| Formula | Symmetry | System | Theory | Result |
|---|---|---|---|---|
| trigonal Al₄B₂P₅Sb | P3m1 | - | HSE06 | calculated band gap 0.0 eV |
| tetragonal CaBeO₂ | I-42d | +1% (001) biaxial strain | DD-PBE0 | calculated band gap 7.5 eV |
| trigonal Al₄Ga₂As₃N₃ | P3m1 | - | PBEsol | density of states within about 0.4 eV of the Fermi level 0.132 states/eV per atom |
| NbWRu2Rh2 | Imm2 | - | r²SCAN | formation energy 0.1 eV/atom |